Computed values

Q: What does rev-vdW-DF2//r²SCAN+rVV10 give for the reaction O-H* + O-Ti(C5H5)(NMe2)2* → (O)2Ti(C5H5)(NMe2)* + HNMe2 (later ligand exchange; following O-H* + TiCp(NMe2)3 → O-Ti(C5H5)(NMe2)2* + HNMe2; the grafted Ti is bonded to one O of the surface) on amorphous SiO2 with a surface OH density of 4.1 nm⁻² (periodic cell with a 1.45 nm² cross section) (remark: r2SCAN+rVV10 missed its lab check on barriers; one patch of a glass that a learned potential made)?
A: The Ea is 0.31 eV, the ΔE‡_rev (adsorbed products → TS) is 0.64 eV and the overall ΔE‡ including the desorption step (greatest rise from any state to any that follows it) is 0.45 eV.

Task: estimate the HSE06 result for B-site Mg (MgB) in c-boron nitride (charge +1, spin 1, about C3v symmetry, nucleus: B with 4 N at 1.56 to 1.57 Å, 2.77 Å from the atom with the most spin, mean of 3 alike) (remark: probably depends on the cell's size; in a test radical the isotropic part was over 25% off the all-electron value).
Answer: isotropic ¹¹B hyperfine coupling constant -2.28 MHz and A_dip(¹¹B) (A∥ = A_iso + 2A_dip) 0.24 MHz

Q: What does PBEsol ΔSCF on r²SCAN+rVV10 geometries give for an F atom (bonded to 2 Zn of the surface) of the adsorbed product of the step WF6 → WF5* + F* on clean wurtzite ZnO(10-10) (coverage 0.75 × 10¹⁴ cm⁻²) (remark: its lab check passed, but had no case like this; the product may have lower forms)?
A: The F 1s core-level binding energy (CLBE, from the surface's pre-adsorption vacuum level, aligned to one measured peak) is 688.96 eV.

Q: What does r2SCAN give for a free-standing [100] NW (diameter 1.32 nm) of orthorhombic ZrSi2 (zirconium disilicide) (space group Cmcm, no. 63) (30-atom Zr10Si20 repeat unit, axial transport at 300 K) (remark: not checked against measurements; partly reconstructed from the ideal cut)?
A: The Sharvin conductance is 3.99 G₀, the ballistic conductance per unit area is 0.227 ×10¹⁵ S/m², the area-normalized ballistic conductance relative to bulk is 0.684 and the (σ/τ)/(σ/τ)_bulk at equal constant τ is 0.253.

Task: estimate the ωB97X-D3(BJ) result for the reactant complex of the gas-phase ligand exchange MoO2(acac)2 + SiH2Cl2 → MoO2(acac)Cl + SiH2ClOC(CH3)(CHC(CH3)(O)) (singlet; acac: acetylacetonate).
Answer: d(Mo–O) for the bond broken by the reaction 1.99 Å, Mayer bond order for the molybdenum–oxygen bond that undergoes cleavage in the reaction 0.98, d(Si–Cl) for the bond broken by the reaction 2.05 Å, Mayer bond order for the silicon–chlorine bond that undergoes cleavage in the reaction 1.11, Mo–Cl distance (bond formed in the reaction) 4.15 Å and Mayer bond index of the Mo-Cl bond that the reaction creates 0.00

Q: What does RPBE on r²SCAN geometries give for vacancy-mediated Cu diffusion in cubic ScAl (space group Pm-3m, no. 221) (replacing scandium, with a scandium-site vacancy as its partner) (remark: not checked against measurements; the whole cell distorts, so it may depend on the cell's size; an upper bound; activation energies built on it missed their lab check)?
A: The migration energy for three-dimensional diffusion is 1.50 eV and the maximum saddle-point energy of the dopant-moving jumps, with the lowest dopant–vacancy pair as zero is 0.99 eV.

Q: What does r²SCAN ΔSCF give for Si-site Cd (CdSi) in 4H-carborundum (4H polytype, charge -2, on the Si site with 4 C at 1.88 to 1.89 Å, atom: Si with 4 C at 1.81 to 1.91 Å, 3.1 Å from the defect) (remark: such values missed their lab check; the frozen core may make Si's shifts 10 to 20% too large)?
A: The Si 2p core-level shift relative to the same site in the perfect crystal is -0.99 eV, the Si 2p XPS chemical shift vs. the mean of all silicon sites in the defect-free crystal is -0.98 eV, the initial-state component of the silicon 2p XPS chemical shift, referenced to the same crystallographic site in the defect-free host is -0.99 eV and the core-hole screening component of the silicon 2p XPS chemical shift vs. the same crystallographic site in the defect-free crystal is 0.00 eV.

Q: What does r2SCAN give for the complex formed by Hf-site Si and Hf-site La (SiHf–LaHf) in monoclinic hafnium dioxide (space group P2_1/c, no. 14) (charge -1, C1 symmetry, local vibrational mode: the 3rd highest of 3) (remark: its lab check passed, but had no case like this; the structure may be metastable in r2SCAN; may lie within the host's longitudinal optical band)?
A: The mode frequency (harmonic) is 833 1/cm.

Task: estimate the RPBE at r²SCAN's lattice result for In on Sn's site next to N on O's site in rutile SnO2 (space group P42/mnm) (charge +3, C1 symmetry, local vibrational mode: the highest of 2 found about its light atoms) (remark: its lab check passed, but had no case like this).
Answer: mode frequency (harmonic) 1033 1/cm

Task: estimate the LDA result for a PtS2-supported PtSSe layer (S-Pt-Se bottom to top) under the AbC AbC → AbC BcA sliding transition (site letters run upward, cations lowercase and anions uppercase, layers constrained to equal in-plane lattice constants) (remark: not checked against measurements).
Answer: peak interlayer shear stress (AbC AbC start) 2805 MPa

Q: What does r²SCAN molecular dynamics give for one impact of a neutral 50 eV Ar atom on Mo(110) covered by a half-monolayer O adlayer in threefold hollows, (2×1) periodicity (incident at 55° from the normal, on a line that passes 1.28 Å from O 1.1 Å above the top and 1.56 Å from Mo at the top, slab at 0 K) (remark: not checked against measurements; one trajectory, not a mean)?
A: The number of original slab bonds still broken between the remaining atoms after relaxation is 7 and the bond formation count in the slab between the remaining atoms, after relaxing is 5.

Task: estimate the LAK on r²SCAN geometries result for a Ga atom (bonded to 4 O; 3.81 Å from the defect) at interstitial H (charge -1; as H on metal; nearest metals Zn at 1.7 Å, Zn at 1.8 Å, Ga at 3.1 Å, Zn at 3.1 Å and Ga at 3.2 Å) in a-InGaZnO (In:Ga:Zn = 3:2:1) (remark: such values missed their lab check; a learned potential made the glass; usually not the lowest form at this charge; the sign means little, as η is near 1).
Answer: ⁷¹Ga NMR quadrupolar coupling parameter C_Q -10.8 MHz